Calculated properties

formula & symmetry & case & theory & remark & result \\
\hline
Al2Mo5C3 & R-3m, rhombohedral & fixed Cr5Al2C3 cell & PBEsol+DMFT & - & maximum PM-phase persistent d-shell moment 0.117 μB; highest instantaneous on-site magnetic moment of the d electrons 1.725 μB; m*/m_band 1.085 \\
MgNa2GeS4 & I-42m, tetragonal & - & DSH & - & calculated lowest direct band-gap energy E_dir 4.410 eV \\
HgGa2O2Se2 & P1 & - & PBEsol & - & bulk modulus 49 GPa \\
GaCuOSe & P3m1, trigonal & - & r2SCAN & - & E_form -0.68 eV per atom \\
Ga2AlTi6N3 & C2/m, monoclinic & - & r2SCAN & - & mean bond length between the Ti site and its 3 nearest neighbours 2.077 Å \\
V7Ru & I4/mmm & - & r2SCAN+rVV10 & - & volume 13.1 Å³ per atom \\
BaPb3S4 & P4/mmm & - & SevenNet-l3i5 (machine-learned potential) & without LO-TO splitting & highest optical phonon frequency at Γ 221 cm-1 \\
AgScO2 & P6_3/mmc, hexagonal & - & mBJ & - & hole effective mass (harmonic mean over directions) 1.601 m0 \\
Fe2PdPt6 & C2/m & - & PBEsol & - & D_calc 17.86 g/cc; mean nearest-neighbor separation 2.691 Å; unit-cell edge length a 8.626 Å; b-axis lattice constant 3.853 Å; c lattice constant 8.189 Å; β angle of the conventional unit cell 108.4 deg \\
PbHfN2 & P4/nmm & on the lattice of BaHfN2 & HSE06 & - & calculated lowest direct band-gap energy E_dir 1.195 eV; hole effective mass (harmonic mean over directions) 0.325 m0 \\
In4CuAg & C2/m, monoclinic & - & PET-OMat-S (machine-learned potential) & without LO-TO splitting & highest optical phonon frequency at Γ 142 cm-1 \\
Nb4CrMoB4 & P4/m & - & r2SCAN & - & D_calc 7.904 g/cc; mean nearest-neighbor separation 2.194 Å; unit-cell edge length a 6.025 Å; c lattice constant 3.258 Å; mean bond length between the Mo site and its 12 nearest neighbours 2.665 Å \\
BeCs4AsP & R3m, rhombohedral & - & PET-OMAD-S (machine-learned potential) & - & volume 39.8 Å³ per atom \\
stannite-type CdCu2SiTe4 & - & biaxially strained by -3% in the (100) plane & HSE06 & - & calculated energy band gap 1.22 eV \\
C2I4O2Pt2 & C2/c & - & r2SCAN+D3(BJ) & doubtful & effective mass of electrons 2.34 m0 \\
C20H16Br2 & P-1, triclinic & +1.5% equibiaxial strain in (001), other strain components zero & HSE06+D3 & - & effective mass of electrons 1.74 m0 \\